Simulation summary

* Na2Se2 (P63/mmc), (0001) surface, ending in half a plane of Na over Se, from the bulk band edges: r²SCAN+rVV10 E_vac − E_CBM 2.75 eV
* Fe2TiO5 (Cmcm), (100) surface, ending in half a plane of Fe2TiO5 over Fe2TiO5, from the bulk band edges: r²SCAN+U E_vac − E_CBM 3.76 eV
* (010) triclinic C14H16N2O8Zn surface (No. 2), terminated by half a plane of H over O and CH, from the bulk band edges: r²SCAN+rVV10 E_vac − E_CBM 4.92 eV
* (111) monoclinic Cu2LuO4 surface (No. 15), terminated by O over Cu, from the bulk band edges: r²SCAN E_vac − E_CBM 5.49 eV
* (001) monoclinic ordered Sb2Se1.5S1.5 surface (No. 11), terminated by Se over Sb and Se, from the bulk band edges: r²SCAN+rVV10 E_vac − E_CBM 4.21 eV
* (210) cubic lithium tetrafluoroantimonate surface (No. 198), terminated by F (out of SbF2) over Sb, F, SbF (out of SbF2) and Li, from the bulk band edges: r²SCAN E_vac − E_CBM 1.84 eV
* CaVO2 (R-3m), (10-14) surface, ending in CaVO2 over CaVO2, from the bulk band edges: HSE06 E_vac − E_CBM -1.00 eV
* (100) orthorhombic ZnBa2S3 surface (No. 62), terminated by Ba over S (out of ZnS), half a plane of Ba, S, Zn (out of ZnS) and S, from the bulk band edges: r²SCAN+rVV10 E_vac − E_CBM 0.56 eV